Relaxed structures from a DFT study of interstitial C near the interface of nitrided SiO2 on the polar faces of 4H-SiC

They can include metastable forms and reference structures, such as a clean host or a free molecule. Learned potentials proposed many of the starting structures, and made any amorphous part.

A periodic cell (C84H3N13O62Si122, charge -4), relaxed in r2SCAN:
284
Lattice="11.0972 0 0 -0.4268 11.089 0 -0.4669 -0.38 26.8402" pbc="T T T"
C 7.376 2.831 0.372
N 7.154 4.261 0.518
C 8.023 0.444 0.597
C 2.063 2.031 0.701
C 10.212 2.906 0.69
C 3.32 7.276 0.708
C 0.263 7.942 0.697
C 6.314 6.673 0.793
N 4.925 1.229 0.947
C 1.251 5.039 0.87
N 8.429 8.698 0.901
N 5.385 9.532 0.898
N 2.432 10.185 0.945
N 10.571 10.922 0.885
N 4.199 4.256 0.954
N 9.336 5.835 0.985
Si 9.691 1.076 1.243
Si 7.143 9.904 1.25
Si 1.578 0.287 1.343
Si 6.674 1.56 1.342
Si 8.751 4.079 1.255
Si 5.827 4.902 1.346
Si 2.001 8.509 1.345
Si 10.07 9.254 1.294
Si 3.788 2.532 1.356
Si 0.79 3.297 1.384
Si 2.962 5.482 1.417
Si 8.095 7.024 1.402
Si 5.017 7.88 1.361
Si 4.101 10.677 1.39
Si -0.126 6.234 1.455
C 1.583 0.343 3.24
C 9.688 1.094 3.181
C 6.684 1.783 3.24
C 3.715 2.552 3.249
C 8.804 4.025 3.194
C 5.862 4.788 3.243
C 1.997 8.45 3.243
C 10.134 9.198 3.212
C 7.127 9.946 3.204
C 0.746 3.293 3.26
C 2.89 5.529 3.289
C -0.108 6.25 3.311
C 7.991 7.002 3.281
C 4.986 7.736 3.252
C 4.128 10.667 3.28
Si 8.395 2.303 3.819
Si 8.835 10.447 3.827
Si 6.273 0.07 3.883
Si 3.289 0.828 3.888
Si 0.291 1.565 3.857
Si 5.433 3.044 3.856
Si 2.452 3.789 3.891
Si 10.522 4.509 3.859
Si 7.565 5.268 3.87
Si 4.591 6.012 3.901
Si 1.593 6.739 3.909
Si 9.695 7.493 3.899
Si 6.71 8.238 3.877
Si 3.704 8.957 3.9
Si 0.724 9.703 3.87
C 8.409 2.307 5.746
C 8.836 10.44 5.744
C 6.274 0.084 5.787
C 3.288 0.835 5.787
C 0.299 1.567 5.758
C 5.431 3.055 5.763
C 2.443 3.795 5.78
C 10.537 4.524 5.76
C 7.558 5.273 5.773
C 4.581 6.013 5.791
C 1.588 6.745 5.8
C 9.69 7.496 5.79
C 6.698 8.229 5.781
C 3.707 8.957 5.798
C 0.729 9.698 5.771
Si 1.576 0.336 6.394
Si 9.687 1.073 6.373
Si 6.707 1.82 6.39
Si 3.728 2.566 6.399
Si 0.728 3.296 6.378
Si 8.829 4.036 6.381
Si 5.855 4.778 6.407
Si 2.876 5.517 6.412
Si -0.134 6.255 6.397
Si 7.98 6.998 6.41
Si 4.998 7.735 6.42
Si 2.001 8.47 6.424
Si 10.115 9.222 6.404
Si 7.133 9.95 6.398
Si 4.138 10.689 6.418
C 1.578 0.338 8.279
C 9.684 1.076 8.264
C 6.702 1.833 8.289
C 3.728 2.576 8.284
C 0.729 3.308 8.267
C 8.826 4.055 8.265
C 5.848 4.789 8.303
C 2.874 5.53 8.295
C -0.137 6.27 8.282
C 7.98 7.008 8.31
C 4.99 7.743 8.312
C 1.996 8.479 8.317
C 10.115 9.229 8.302
C 7.126 9.959 8.294
C 4.135 10.696 8.313
Si 7.977 0.598 8.926
Si 4.995 1.339 8.934
Si 2.024 2.059 8.887
Si 10.094 2.811 8.866
Si 7.13 3.562 8.928
Si 4.143 4.299 8.948
Si 1.158 5.059 8.898
Si 9.265 5.771 8.931
Si 6.271 6.514 8.942
Si 0.286 7.991 8.949
Si 8.408 8.741 8.935
Si 5.417 9.468 8.948
Si -0.55 10.957 8.935
Si 3.282 7.254 8.96
Si 2.422 10.203 8.954
C 10.089 2.824 10.721
C -0.115 -0.109 10.845
C 7.977 0.61 10.82
C 4.99 1.351 10.826
C 2.031 2.064 10.75
C 7.132 3.582 10.824
C 1.157 5.084 10.767
C 9.268 5.781 10.837
C 6.27 6.53 10.843
C 8.406 8.762 10.835
C 5.407 9.47 10.85
C 4.141 4.311 10.861
C 3.275 7.255 10.859
C 0.274 8.005 10.855
C 2.414 10.205 10.857
Si 0.725 3.317 11.194
Si 9.692 1.139 11.442
Si 6.699 1.855 11.44
Si 7.99 7.029 11.441
Si 1.603 0.389 11.514
Si 3.689 2.573 11.473
Si 8.861 4.038 11.45
Si 5.86 4.803 11.476
Si 2.831 5.529 11.502
Si -0.12 6.261 11.502
Si 4.973 7.74 11.492
Si 1.979 8.476 11.491
Si 10.115 9.264 11.477
Si 7.11 9.986 11.453
Si 4.122 10.713 11.467
C 0.725 3.294 12.926
C 9.706 1.157 13.335
C 6.665 1.868 13.315
C 7.991 7.045 13.315
C 7.106 9.995 13.35
C 3.678 2.598 13.379
C 8.892 4.038 13.375
C 5.897 4.814 13.4
C 2.816 5.49 13.436
C 4.961 7.703 13.418
C 1.953 8.475 13.388
C 10.106 9.299 13.396
C 4.132 10.688 13.363
C 1.591 0.404 13.488
C -0.136 6.236 13.457
Si 6.238 0.143 13.947
Si 8.394 2.341 13.901
Si 2.215 3.722 13.94
Si -0.385 4.366 13.931
Si 7.653 5.316 13.932
Si 3.676 8.966 13.927
Si 3.326 0.874 13.977
Si 0.338 1.786 13.974
Si 5.404 3.113 13.991
Si 4.542 5.95 14.049
Si 9.675 7.572 13.956
Si 6.688 8.249 13.97
Si 8.806 10.546 13.956
Si 1.558 6.719 14.077
Si 0.705 9.751 14.077
C 0.724 3.28 15.246
H 6.697 8.24 15.454
O 3.615 0.958 15.628
O 8.367 2.18 15.557
O 7.92 5.454 15.564
O 3.485 8.909 15.564
O 8.522 10.716 15.6
N 6.277 0.401 15.704
O 4.558 5.7 15.709
N 9.506 7.779 15.687
N 5.367 3.105 15.771
N 0.734 9.431 15.84
N 1.613 6.788 15.888
Si 7.901 0.75 16.183
Si 5.027 1.461 16.284
H 0.709 3.266 16.338
Si 2.123 8.433 16.302
Si 8.952 6.337 16.443
Si 4.989 4.505 16.733
Si -0.625 8.789 16.716
O 10.307 5.459 16.787
Si 0.585 6.265 17.193
O 8.155 6.824 17.744
O 7.906 0.872 17.768
O 3.874 3.938 17.822
O 6.057 5.213 17.767
O 0.022 7.698 17.751
O 2.578 8.469 17.843
O 4.849 1.516 17.911
O 9.78 9.702 17.875
Si 6.829 6.398 18.549
O 1.153 5.674 18.626
Si 3.953 2.6 18.745
O 5.924 7.727 18.788
O 0.201 0.698 18.901
O 2.467 2.01 19.003
Si 7.579 0.414 19.267
O 5.951 10.406 19.33
Si 9.957 10.487 19.274
Si 2.428 8.898 19.377
O 1.996 10.456 19.41
Si 1.653 0.78 19.624
Si 5.494 8.912 19.816
O 8.488 10.799 19.799
O 7.424 5.877 19.953
Si 0.675 6.401 20.034
O 3.898 8.834 20.04
O 7.41 1.789 20.092
O 10.134 6.267 20.129
O 1.398 7.874 20.109
O 4.598 2.855 20.196
O -0.452 9.876 20.651
O 8.922 3.948 20.816
Si 8.794 5.574 20.761
O 1.35 0.925 21.221
O 6.179 8.607 21.235
Si 7.921 2.756 21.304
O 1.207 5.661 21.38
Si 5.128 2.668 21.713
O 6.547 3.445 21.843
Si 0.136 10.748 21.923
O 5.438 1.121 22.089
O 8.573 6.179 22.228
O 7.677 10.468 22.3
O 8.685 1.893 22.416
Si 6.628 9.301 22.623
O 4.006 3.202 22.733
O 1.242 9.957 22.809
O 10.505 0.127 22.925
Si 1.3 5.842 22.989
Si 8.935 0.47 23.172
O 2.262 7.053 23.413
O 5.387 9.963 23.404
Si 7.765 6.626 23.54
O 7.32 8.165 23.493
Si 5.312 0.404 23.558
O 1.906 4.478 23.585
O 6.479 5.672 23.731
O -0.113 6.196 23.663
O 3.722 0.309 23.77
Si 3.245 3.717 24.064
Si 2.083 10.417 24.131
O 4.577 7.312 24.358
O 8.472 0.351 24.704
O 6.077 1.238 24.697
Si 3.036 7.589 24.727
O 4.281 4.696 24.822
Si 5.315 5.938 24.816
O 8.701 6.564 24.831
O 2.678 9.136 24.888
O 1.566 0.16 25.124
O 0.071 2.236 25.112
O 2.721 2.562 25.056
O 8.432 2.722 25.063
Si 10.211 6.124 25.095
O 10.229 4.566 25.472
Si 7.456 1.423 25.68
Si 1.488 1.683 25.677
Si 9.86 3.001 25.735
O 2.692 6.765 26.087
O -0.182 7.219 26.092
O 6.006 6.293 26.205
H 0.835 4.68 26.624

A periodic cell (C84H3N13O62Si122, charge -2), relaxed in r2SCAN:
284
Lattice="11.0972 0 0 -0.4268 11.089 0 -0.4669 -0.38 26.8402" pbc="T T T"
C 7.96 0.647 0.552
C 6.316 6.461 0.577
C 1.997 2.056 0.705
C 3.259 7.266 0.704
C 0.25 8.001 0.698
C 10.127 2.932 0.761
N 4.938 1.313 0.929
C 1.188 5.064 0.896
N 8.352 8.794 0.868
N 5.39 9.539 0.883
N 10.524 10.966 0.886
N 6.891 3.479 1.024
N 4.112 4.267 0.982
N 9.311 5.952 1.008
N 2.43 10.237 0.952
Si 8.687 4.153 1.185
Si 5.036 7.791 1.206
Si 1.551 0.324 1.336
Si 9.715 1.16 1.266
Si 8.008 7.064 1.299
Si 1.991 8.55 1.349
Si 10.031 9.291 1.285
Si 7.083 9.991 1.256
Si 6.6 1.833 1.351
Si 3.713 2.565 1.35
Si 0.714 3.328 1.404
Si 5.78 4.747 1.363
Si 2.901 5.5 1.434
Si 4.11 10.718 1.365
Si -0.146 6.297 1.46
C 1.551 0.369 3.244
C 9.659 1.129 3.195
C 8.779 4.095 3.2
C 7.934 7.048 3.222
C 4.963 7.759 3.175
C 1.971 8.49 3.248
C 10.096 9.236 3.207
C 7.103 10.01 3.192
C 6.675 1.813 3.253
C 3.683 2.575 3.258
C 0.715 3.326 3.287
C 5.813 4.83 3.264
C 2.853 5.557 3.308
C -0.138 6.294 3.32
C 4.116 10.711 3.262
Si 8.377 2.365 3.826
Si 6.667 8.275 3.828
Si 8.809 10.486 3.825
Si 6.252 0.116 3.88
Si 3.262 0.855 3.879
Si 0.269 1.601 3.861
Si 5.404 3.082 3.859
Si 2.42 3.819 3.897
Si 10.491 4.554 3.859
Si 7.524 5.317 3.853
Si 4.56 6.057 3.883
Si 1.565 6.778 3.908
Si 9.646 7.526 3.862
Si 3.692 8.985 3.853
Si 0.694 9.731 3.861
C 8.81 10.475 5.747
C 6.25 0.123 5.789
C 3.266 0.862 5.786
C 0.276 1.598 5.769
C 8.388 2.349 5.754
C 5.407 3.087 5.771
C 2.422 3.825 5.794
C 10.515 4.561 5.772
C 7.53 5.317 5.77
C 4.556 6.055 5.788
C 1.563 6.782 5.805
C 9.655 7.53 5.773
C 6.669 8.271 5.76
C 3.689 8.991 5.776
C 0.702 9.728 5.771
Si 1.556 0.363 6.382
Si 9.662 1.108 6.366
Si 6.686 1.854 6.385
Si 3.706 2.593 6.39
Si 0.705 3.331 6.379
Si 8.804 4.079 6.37
Si 5.831 4.816 6.392
Si 2.854 5.554 6.4
Si -0.16 6.293 6.38
Si 7.951 7.037 6.388
Si 4.973 7.772 6.402
Si 1.985 8.504 6.409
Si 10.089 9.248 6.387
Si 7.105 9.985 6.388
Si 4.118 10.717 6.401
C 1.563 0.359 8.275
C 9.667 1.099 8.263
C 6.687 1.856 8.295
C 3.714 2.597 8.284
C 0.714 3.332 8.279
C 8.806 4.082 8.265
C 5.829 4.814 8.301
C 2.859 5.554 8.293
C -0.155 6.301 8.276
C 7.96 7.035 8.302
C 4.974 7.769 8.31
C 1.986 8.504 8.321
C 10.097 9.252 8.298
C 7.107 9.985 8.298
C 4.119 10.719 8.311
Si 10.072 2.833 8.849
Si -0.139 -0.112 8.917
Si 7.966 0.623 8.918
Si 4.979 1.36 8.926
Si 2.014 2.075 8.873
Si 7.112 3.586 8.919
Si 4.127 4.32 8.936
Si 1.143 5.089 8.877
Si 9.247 5.797 8.915
Si 6.254 6.537 8.932
Si 3.27 7.271 8.947
Si 0.271 8.014 8.936
Si 8.392 8.762 8.926
Si 5.401 9.487 8.937
Si 2.409 10.229 8.945
C 2.03 2.064 10.745
C 10.072 2.83 10.71
C -0.125 -0.102 10.835
C 7.971 0.628 10.828
C 4.978 1.361 10.833
C 7.122 3.591 10.828
C 1.151 5.102 10.75
C 9.258 5.795 10.831
C 6.261 6.537 10.841
C 8.398 8.772 10.832
C 5.398 9.478 10.85
C 4.133 4.322 10.86
C 3.265 7.264 10.866
C 0.264 8.012 10.859
C 2.408 10.223 10.867
Si 0.717 3.329 11.146
Si 9.693 1.138 11.428
Si 6.684 1.867 11.439
Si 8.851 4.057 11.429
Si 7.977 7.041 11.434
Si 1.575 0.39 11.494
Si 3.691 2.594 11.461
Si 5.853 4.815 11.48
Si 2.832 5.535 11.492
Si -0.133 6.271 11.484
Si 4.972 7.744 11.493
Si 1.97 8.489 11.486
Si 10.103 9.275 11.47
Si 7.104 9.994 11.452
Si 4.125 10.722 11.461
C 0.725 3.323 12.875
C 9.713 1.165 13.334
C 6.671 1.879 13.317
C 7.991 7.053 13.307
C 7.097 10.005 13.347
C 3.679 2.605 13.382
C 8.892 4.042 13.354
C 5.899 4.826 13.409
C 2.819 5.498 13.447
C 4.959 7.715 13.425
C 1.959 8.48 13.379
C 10.101 9.309 13.387
C 4.125 10.71 13.36
C 1.582 0.413 13.498
C -0.134 6.248 13.453
Si 0.346 1.832 13.898
Si 8.396 2.353 13.927
Si 2.202 3.729 13.896
Si -0.384 4.376 13.9
Si 7.663 5.325 13.932
Si 3.676 8.98 13.933
Si 8.792 10.55 13.948
Si 6.242 0.157 13.958
Si 3.325 0.884 14.022
Si 5.413 3.122 14.006
Si 9.671 7.58 13.96
Si 6.691 8.259 13.976
Si 4.549 5.955 14.079
Si 1.562 6.731 14.104
Si 0.708 9.741 14.07
C 0.72 3.29 15.198
O 7.992 5.441 15.545
H 6.709 8.25 15.458
O 8.379 2.187 15.569
O 3.488 8.95 15.559
O 8.54 10.736 15.586
N 6.286 0.409 15.707
O 3.63 0.968 15.653
O 4.57 5.674 15.729
N 9.52 7.77 15.676
N 5.366 3.099 15.775
N 0.733 9.435 15.819
N 1.646 6.809 15.892
Si 7.911 0.752 16.207
Si 5.046 1.464 16.33
H 0.701 3.264 16.286
Si 2.133 8.461 16.306
Si 9.029 6.307 16.439
O 10.403 5.442 16.727
Si -0.615 8.778 16.708
Si 5.042 4.492 16.772
Si 0.638 6.272 17.228
O 6.193 5.146 17.726
O 0.032 7.697 17.746
O 7.905 0.874 17.783
O 8.287 6.752 17.771
O 2.573 8.505 17.835
O 9.779 9.711 17.826
O 3.972 3.942 17.907
O 4.911 1.526 17.952
Si 6.952 6.313 18.555
O 1.196 5.685 18.655
O 6.024 7.634 18.689
O 0.402 0.616 18.818
Si 4.053 2.608 18.853
O 2.569 2.017 19.091
Si 10.083 10.477 19.22
Si 7.667 0.386 19.304
O 6.113 10.297 19.328
Si 2.521 8.877 19.395
O 2.194 10.455 19.494
Si 1.784 0.743 19.663
Si 5.606 8.795 19.745
O 9.096 -0.159 19.768
O 7.541 5.788 19.953
O 4.015 8.729 19.964
Si 0.781 6.377 20.119
O 1.474 7.867 20.11
O 7.428 1.734 20.152
O 4.683 2.833 20.316
O 10.247 6.18 20.278
O -0.337 9.784 20.554
O 9.009 3.836 20.849
Si 8.871 5.466 20.837
O 6.275 8.382 21.139
O 1.387 0.84 21.24
Si 7.988 2.678 21.368
O 1.441 5.708 21.44
Si 5.211 2.648 21.853
O 6.65 3.397 21.948
Si 0.211 10.61 21.88
O 7.544 10.497 21.995
O 5.506 1.086 22.2
O 8.529 5.964 22.316
O 8.728 1.789 22.496
Si 6.698 9.203 22.457
O 10.492 -0.085 22.798
O 1.267 9.841 22.837
O 4.158 3.204 22.919
Si 8.938 0.251 22.987
Si 1.593 5.922 23.053
O 5.38 9.745 23.225
O 7.683 8.272 23.279
Si 5.314 0.172 23.534
O 2.752 6.984 23.465
Si 7.828 6.695 23.576
O 2.077 4.529 23.681
O 0.194 6.43 23.689
O 3.738 0.17 23.769
O 6.376 6.167 23.967
Si 3.384 3.758 24.241
Si 2.071 10.327 24.186
O 8.473 -0.283 24.464
O 6.115 0.756 24.823
O 8.86 6.62 24.791
Si 3.195 7.529 24.935
Si 10.386 6.18 25.033
O 2.684 9.067 24.977
O 1.553 0.177 25.093
O 2.706 2.57 25.121
O 4.435 4.677 25.064
O 8.448 2.011 25.232
O -0.058 2.23 25.196
O 10.454 4.589 25.293
O 4.736 7.297 25.296
O 7.102 4.52 25.434
Si 5.617 5.805 25.411
Si 7.615 0.669 25.501
Si 1.401 1.715 25.653
Si 9.653 3.103 25.741
O 2.437 6.7 26.133
O -0.185 7.301 26.118
C 8.028 4.083 26.154
H 0.766 4.684 26.647

A periodic cell (C84H3N13O62Si122, charge -2), relaxed in r2SCAN:
284
Lattice="11.0972 0 0 -0.4268 11.089 0 -0.4669 -0.38 26.8402" pbc="T T T"
C 7.976 0.659 0.592
C 2.053 2.049 0.704
C 10.142 2.904 0.749
C 3.281 7.276 0.707
C 0.22 7.957 0.697
C 6.354 6.492 0.761
N 5.003 1.35 0.94
C 1.22 5.034 0.889
N 8.376 8.771 0.898
N 5.403 9.545 0.882
N 10.548 10.946 0.893
N 7.061 3.573 0.987
N 4.185 4.272 0.977
N 9.26 5.822 0.998
N 2.45 10.235 0.95
Si 9.744 1.131 1.296
Si 8.776 4.099 1.342
Si 5.032 7.832 1.282
Si 1.994 8.542 1.348
Si 10.047 9.278 1.307
Si 7.104 9.989 1.275
Si 1.574 0.323 1.356
Si 6.673 1.879 1.381
Si 3.763 2.571 1.365
Si 0.756 3.288 1.419
Si 5.836 4.75 1.441
Si 2.943 5.497 1.438
Si 8.061 7.06 1.411
Si 4.139 10.741 1.371
Si -0.155 6.241 1.46
C 9.68 1.125 3.211
C 4.991 7.759 3.204
C 1.991 8.487 3.243
C 10.122 9.233 3.222
C 7.127 10.006 3.205
C 1.579 0.37 3.251
C 6.704 1.841 3.265
C 3.711 2.582 3.267
C 0.743 3.324 3.295
C 8.832 4.074 3.261
C 5.855 4.819 3.312
C 2.886 5.554 3.306
C -0.118 6.283 3.316
C 7.98 7.043 3.286
C 4.143 10.719 3.262
Si 8.833 10.486 3.848
Si 6.28 0.127 3.886
Si 3.286 0.86 3.89
Si 0.293 1.597 3.867
Si 8.408 2.346 3.874
Si 5.427 3.081 3.898
Si 2.447 3.822 3.912
Si 10.54 4.552 3.903
Si 7.563 5.31 3.909
Si 4.586 6.052 3.907
Si 1.589 6.773 3.907
Si 9.689 7.528 3.9
Si 6.698 8.28 3.862
Si 3.71 8.995 3.868
Si 0.72 9.736 3.874
C 6.272 0.134 5.792
C 3.288 0.871 5.793
C 0.299 1.606 5.776
C 8.411 2.353 5.782
C 5.428 3.093 5.796
C 2.446 3.831 5.802
C 10.542 4.567 5.796
C 7.556 5.319 5.802
C 4.578 6.062 5.801
C 1.585 6.787 5.804
C 9.687 7.536 5.795
C 6.693 8.277 5.778
C 3.71 9 5.781
C 0.725 9.735 5.778
C 8.834 10.48 5.76
Si 1.578 0.37 6.395
Si 9.688 1.11 6.388
Si 6.707 1.859 6.41
Si 3.726 2.599 6.411
Si 0.731 3.333 6.397
Si 8.831 4.081 6.402
Si 5.851 4.822 6.417
Si 2.875 5.559 6.414
Si -0.132 6.298 6.405
Si 7.977 7.043 6.413
Si 4.993 7.78 6.418
Si 2.006 8.51 6.419
Si 10.115 9.257 6.407
Si 7.127 9.995 6.404
Si 4.138 10.726 6.412
C 1.584 0.363 8.283
C 9.69 1.102 8.277
C 6.706 1.859 8.309
C 3.732 2.599 8.298
C 0.734 3.334 8.29
C 8.828 4.085 8.285
C 5.849 4.818 8.315
C 2.878 5.558 8.3
C -0.133 6.303 8.29
C 7.981 7.041 8.316
C 4.992 7.774 8.316
C 2.004 8.508 8.325
C 10.119 9.256 8.31
C 7.128 9.99 8.306
C 4.139 10.722 8.316
Si -0.117 -0.108 8.933
Si 7.986 0.626 8.932
Si 4.998 1.362 8.939
Si 2.032 2.078 8.889
Si 10.095 2.835 8.868
Si 7.13 3.589 8.935
Si 4.145 4.323 8.949
Si 1.163 5.09 8.892
Si 9.268 5.801 8.932
Si 6.272 6.543 8.944
Si 8.412 8.768 8.94
Si 5.42 9.492 8.948
Si 3.288 7.276 8.957
Si 0.291 8.017 8.951
Si 2.429 10.231 8.954
C 10.089 2.833 10.724
C -0.108 -0.101 10.845
C 7.988 0.628 10.835
C 4.995 1.361 10.838
C 2.043 2.066 10.756
C 7.137 3.594 10.835
C 1.165 5.101 10.759
C 9.273 5.797 10.841
C 6.276 6.541 10.847
C 8.414 8.775 10.84
C 4.147 4.324 10.865
C 3.281 7.267 10.869
C 0.28 8.014 10.865
C 5.414 9.48 10.854
C 2.423 10.223 10.87
Si 0.733 3.331 11.164
Si 9.709 1.142 11.44
Si 6.701 1.869 11.444
Si 8.866 4.059 11.441
Si 7.992 7.045 11.442
Si 1.593 0.394 11.507
Si 3.704 2.594 11.468
Si 5.866 4.818 11.482
Si 2.842 5.539 11.497
Si -0.116 6.274 11.494
Si 4.987 7.749 11.497
Si 1.985 8.49 11.492
Si 10.12 9.277 11.478
Si 7.12 9.997 11.458
Si 4.139 10.724 11.467
C 0.738 3.328 12.892
C 9.725 1.171 13.34
C 6.683 1.884 13.318
C 8 7.059 13.312
C 3.69 2.612 13.381
C 8.903 4.052 13.365
C 5.906 4.832 13.405
C 2.826 5.505 13.44
C 4.97 7.722 13.425
C 1.969 8.488 13.384
C 10.115 9.315 13.395
C 7.112 10.009 13.351
C 4.139 10.712 13.362
C 1.593 0.418 13.501
C -0.125 6.253 13.454
Si 0.357 1.836 13.914
Si 8.407 2.36 13.924
Si 2.219 3.737 13.91
Si -0.374 4.383 13.914
Si 7.665 5.331 13.932
Si 3.687 8.985 13.936
Si 6.255 0.16 13.953
Si 3.335 0.888 14.007
Si 5.422 3.127 13.998
Si 9.681 7.584 13.959
Si 6.701 8.264 13.978
Si 8.807 10.556 13.951
Si 4.553 5.962 14.065
Si 1.569 6.735 14.089
Si 0.72 9.751 14.079
C 0.733 3.301 15.214
H 6.715 8.259 15.46
O 3.636 0.968 15.639
O 8.389 2.199 15.569
O 7.959 5.452 15.552
O 3.494 8.944 15.564
O 8.553 10.742 15.591
N 6.301 0.412 15.703
O 4.554 5.684 15.713
N 9.519 7.779 15.676
N 5.377 3.106 15.767
N 0.743 9.439 15.833
N 1.636 6.804 15.878
Si 7.924 0.763 16.196
Si 5.053 1.465 16.301
H 0.716 3.277 16.303
Si 2.14 8.446 16.305
Si 8.993 6.328 16.437
Si 5.01 4.497 16.747
O 10.361 5.456 16.737
Si -0.616 8.784 16.707
Si 0.619 6.27 17.196
O 6.12 5.184 17.73
O 8.218 6.796 17.746
O 0.041 7.702 17.739
O 7.933 0.887 17.775
O 2.609 8.438 17.833
O 9.75 9.692 17.832
O 4.888 1.511 17.918
O 3.917 3.929 17.851
Si 6.87 6.378 18.52
O 1.177 5.676 18.623
O 5.945 7.705 18.66
O 0.26 0.647 18.842
Si 3.978 2.579 18.767
O 2.485 1.99 18.963
Si 9.986 10.465 19.228
Si 7.613 0.411 19.277
O 6.002 10.382 19.297
Si 2.486 8.872 19.371
O 2.075 10.434 19.38
Si 1.702 0.74 19.586
Si 5.553 8.867 19.726
O 8.971 -0.265 19.793
O 7.441 5.873 19.934
Si 0.7 6.398 20.043
O 3.965 8.794 20.009
O 7.423 1.767 20.121
O 10.159 6.253 20.12
O 1.447 7.86 20.102
O 4.59 2.765 20.234
O -0.408 9.802 20.566
Si 8.81 5.566 20.748
O 8.93 3.939 20.815
O 6.321 8.489 21.086
O 1.391 0.849 21.184
Si 7.911 2.771 21.318
O 1.227 5.679 21.398
Si 5.131 2.658 21.76
O 6.529 3.472 21.797
Si 0.154 10.671 21.846
O 5.488 1.14 22.214
O 8.582 6.174 22.212
O 7.533 10.541 22.192
O 8.668 1.915 22.46
Si 6.619 9.25 22.472
O 3.975 3.191 22.734
O 10.473 0.075 22.769
O 1.172 9.866 22.812
Si 8.932 0.425 23.038
Si 1.332 5.837 23.008
O 5.237 9.771 23.119
O 2.435 6.939 23.439
O 7.414 8.247 23.414
Si 5.236 0.194 23.51
Si 7.744 6.67 23.486
O 1.828 4.418 23.579
O 6.35 5.87 23.611
O 3.651 0.201 23.716
O -0.055 6.28 23.696
Si 3.198 3.708 24.048
Si 1.99 10.357 24.136
O 7.279 3.409 24.528
O 8.601 0.153 24.605
O 6.023 0.652 24.846
O 4.201 4.747 24.769
Si 5.323 5.903 24.846
O 8.663 6.569 24.788
O 4.607 7.371 24.814
Si 3.007 7.549 24.823
O 2.557 9.081 24.925
O 1.504 0.169 25.102
O 2.707 2.544 25.055
Si 10.181 6.157 25.074
O 0.015 2.269 25.186
C 8.01 2.698 25.27
O 10.188 4.602 25.475
Si 7.48 0.895 25.585
Si 1.45 1.695 25.673
Si 9.76 3.041 25.767
O 2.491 6.717 26.125
O -0.276 7.266 26.102
O 6.174 5.856 26.209
H 0.804 4.669 26.641
